H diffusion along the coincidence interface of Rh(111) with bcc Ta(110), matched at 6:5 surface cells, rotated by 19.5°, Ta strained by -0.4% and -2.4% | RPBE (remark: the same calculation in r2SCAN missed its lab check; an idealized interface; metastable, as the host can rebuild around the defect) | energy of the substitutional H above the most stable state of H there: 1.00 eV
H diffusion along the coincidence interface of Cu(111) with O-terminated α-quartz SiO2(0001), matched at 4:1 surface cells, rotated by 0°, SiO2 strained by 2.8% and 2.8% | GGA-PBEsol (remark: the same calculation in r2SCAN missed its lab check; an idealized interface) | energy of the substitutional H above the most stable state of H there: 0.00 eV | energy of the interstitial H above the most stable state of H there: 0.28 eV
H diffusion along the Σ3 (111)[1-10] symmetric tilt grain boundary in fcc Ir | GGA-PBEsol (remark: the same calculation in r2SCAN missed its lab check) | energy of the substitutional H above the most stable state of H there: 0.74 eV | energy of the interstitial H above the most stable state of H there: 0.00 eV
H GB diffusion in fcc Al (along the Σ3(111)[1-10] STGB) | GGA-PBEsol (remark: the same calculation in r2SCAN missed its lab check) | energy of the substitutional H above the most stable state of H there: 0.40 eV | energy of the interstitial H above the most stable state of H there: 0.00 eV